crystal & system & method & remark & calculated electronic gap of the thin slab model at the TS geometry, counting surface states [eV] \\
\hline
α-cristobalite SiO₂(101) surface with 4.9 single silanols/nm² & etch step (*O)HfF3 + HCl(g) → *OH + HfClF3(g) (HCl breaking the last Hf-O back bond; once the site has reacted with 2 HF; Hf in place of the reacting Si atom; the site also has a dative bond to *OH), 1.63 nm² cell & HSE06-D3(BJ)//r2SCAN+rVV10 & the reference surface relaxed to a lower form; the saddle covers only a later part of the step & 7.47 \\